Q: What does HSE06 hybrid DFT give for freestanding 1T-ZrS2 monolayer with one In adatom (remark: such sites, shapes and spins missed their lab check)?
A: The h_In above the outer atomic plane (q = +1) is 2.14 Å, the Bader net charge on indium in charge state +1 is 0.80 e, the net spin magnetic moment (q = -1) is 2 μB, the nearest-neighbor In–S distance in charge state -1 is 2.89 Å, the h_In above the outer atomic plane (q = -1) is 2.05 Å and the Bader net charge on indium in charge state -1 is 0.71 e.

Q: What does HSE06 on r2SCAN geometries give for a single La impurity atom in glassy SiOₓ with x = 1.75 (mean over cells' lowest sites) (remark: not checked against measurements; the glass is a bond-switching model)?
A: The transition level (3+/+) above E_v is 1.54 eV and the donor level (+/0) above E_v is 4.29 eV.

Task: estimate the r2SCAN+rVV10 result for a hexagonal wurtzite Zn0.67Mg0.33O(0001) slab between the Al-terminated (001) surfaces of two IrAl electrodes shorted together (8 cation planes thick, ordered alloy with zigzag chains of the rarer cation, CsCl-type IrAl strained to fit the film, single domain, planes counted from the interface that the polarization points away from) (remark: not checked against measurements; the electrode is strained by up to 6.2%; an interface reacted).
Answer: mean cation Bader charge q_Bader in cation plane 7 1.29 e and mean cation Bader charge q_Bader in cation plane 8 0.89 e

Q: What does B2GP-PLYP-D3(BJ)//ωB97X-D3(BJ) give for the gas-phase dissociative ionization e⁻ + Hf(GeH3)(NMe2)3 → Hf(GeH3)(NMe2)2 + NMe2⁺ (rearranged) + 2 e⁻ (remark: not checked against measurements)?
A: The 0 K thermochemical limit for the reaction is 10.25 eV.

Q: What does r2SCAN with HSE06 band edges give for a Pb-for-Ba substitution in rhombohedral barium metatitanate (with the pure elements as reservoirs) (remark: not checked against measurements)?
A: The formation energy (E_F = E_g/2) is 4.41 eV and the lowest-formation-energy charge state at midgap is 0.00 e.

Task: estimate the r2SCAN+rVV10 result for the band of the bend of OH bonded to Si (mixed with the Si-O stretch of OH bonded to Si; one mode per cell) at the reacting site before the step O-HfBr3* + H2S → O-HfBr2(SH)* + HBr (earlier: HfBr4 binds at O-H and loses Br as HBr) on α-cristobalite SiO2(101) with 4.9 single silanols per nm² (1.6 nm² cell) (remark: such values missed their lab check in r2SCAN+rVV10).
Answer: vibrational frequency in the harmonic approximation 895 cm-1

Task: estimate the r2SCAN+rVV10 result for an F atom (bonded to Si of the surface; 2.0 Å below the adsorbate-free surface's top heavy atom) of reacted SF4 (split into F2S (with no bond to the surface) and 2 × F (on Si)) on Si(100)-(2×1), with one Cl on each dimer atom (coverage 0.85 per nm²) (remark: other products may be lower).
Answer: bond length between adsorbate F and surface Si 1.62 Å

Task: estimate the HSE06 hybrid DFT result for a defect pair of an Y-for-Hf substitution and a P-for-Si substitution in zircon-type hafnium(IV) silicate (charge +1, spin 1/2, about Cs symmetry, nucleus: O with 1 Si at 1.60 Å and 2 Hf at 2.13 to 2.29 Å, 2.67 Å from the atom with the most spin, mean of 2 alike).
Answer: a_iso(¹⁷O) -3.06 MHz, ¹⁷O anisotropic hfi parameter (A∥ − a)/2 -9.90 MHz, N↑ − N↓ in the atom's Voronoi cell 0.055 electrons, l = 0 projected spin population in the atom's PAW sphere 0.001 electrons and spin-up minus spin-down p occupation in the atom's PAW sphere 0.050 electrons

Task: estimate the ωB97M-V/SMD//B3LYP-D4 result for the second transition state of OH⁻-induced Si-N bond cleavage, with N(CH3)4⁺ present, in the SiCN cluster model Si(CH2SiH3)(OH)2-NHSiH3 in aqueous solution (3 further explicit waters, etchant at 1 mol/L, its parts already together, associative path; at this point: H transfer).
Answer: Wiberg index of the scissile Si–N bond to the leaving group 0.47, intrinsic atomic orbital partial charge on the central silicon atom 1.74 e and IAO charge q(N) of the leaving atom -1.04 e

Task: estimate the r2SCAN on r2SCAN+rVV10 geometries result for a C atom (in C12H29N3Ta; bonded to N and 3 C) of the adsorbed product of the step O-H* + Ta(NtBu)(NEt2)3 → O-Ta(NtBu)(NEt2)2* + HNEt2 on (-111)-oriented monoclinic ZrO2 after surface hydroxylation (4.5 × 10¹⁴ OH/cm² in bridging sites) (coverage 0.75 per nm²) (remark: the product may have lower forms).
Answer: ground-state q_Bader(C) 0.44 e, final-state Bader charge of C, including the core-hole charge -0.67 e and change in adsorbate Bader electron population from the ground state to the core-hole state (overestimates electron transfer) 0.19

Q: What does HSE06-D3(BJ)//r2SCAN+rVV10 with a ωB97M-V cluster correction give for the etch step H(g) → H (on the site's neighbour Si), with the surface's Si-Si parted (the first reaction of H• near the Si-Si back bond of (*Ge)(*GeF)(*Si)SiF) on (100) surface of Si0.5Ge0.5 in the 2×1 reconstruction with one F at each end of every dimer (near the site: one Si that starts bonded to Si at 2.35, Si at 2.36, Si at 2.37 and Ge at 2.40 Å, 1.22 nm² cell) (remark: not checked against measurements; one random arrangement of the alloy)?
A: The reaction energy ΔE_r (product relative to isolated reactants) is -0.97 eV.

Q: What does ωB97M-V/C-PCM//B3LYP-D4 with no outer waters and a literature proton hydration energy give for [Cd(C2O4)(H2O)4] = [Cd(C2O4)(OH)(H2O)2]⁻ + H2O + H⁺ in water (ligand, in any protonation state: oxalate) (remark: the same calculation in ωB97M-V/SMD missed its lab check)?
A: The acidity constant pK_a at 25 °C is 9.4.

Task: estimate the PBEsol ΔSCF on r2SCAN+rVV10 geometries result for a surface O atom (bonded to 4 La; 0.8 Å below the adsorbate-free surface's top heavy atom) beside intact adsorbed HfCl4 on clean hexagonal La2O3(0001) (coverage 0.83 per nm²) (remark: its lab check passed, but had no case like this; the substrate's O line converged slowly; a little less sure, as it converged slowly).
Answer: O 1s binding energy shift relative to the substrate peak -0.11 eV

Task: estimate the PBEsol on HSE06 geometries result for a defect pair of an interstitial Cu atom and a Sn-for-Hf substitution in monoclinic hafnium(IV) oxide (charge +2, spin 1/2, about C1 symmetry, nucleus: Hf with 7 O at 2.04 to 2.23 Å and 1 Cu at 2.56 Å, 2.56 Å from the atom with the most spin).
Answer: N↑ − N↓ in the atom's Voronoi cell -0.005 electrons

Task: estimate the RPBE//r2SCAN+rVV10 result for the ligand transfer F* + SOCl2 → Cl* + SOFCl, which hands Cl to a top Mg atom (originally bonded to 5 F) on MgF2(110) (1.58 nm² cell) (remark: r2SCAN+rVV10 missed its lab check on barriers; a lower path may exist).
Answer: energy barrier from the adsorbed state 1.08 eV, transition state energy with respect to the separated reactants 0.99 eV and reverse reaction barrier with the products still adsorbed 0.04 eV

Q: What does r2SCAN meta-GGA give for a Ba-for-Si substitution in zircon-type ZrSiO4?
A: The shortest Ba–O bond length, q = -1 is 2.13 Å, the magnitude of the Ba displacement from its lattice site for defect charge -1 is 0.93 Å, the shortest Ba–O bond length, q = -2 is 2.27 Å and the magnitude of the Ba displacement from its lattice site for defect charge -2 is 1.00 Å.